C16H16CuN4O8 in P-1 / HSE06 / theoretical energy gap 2.43 eV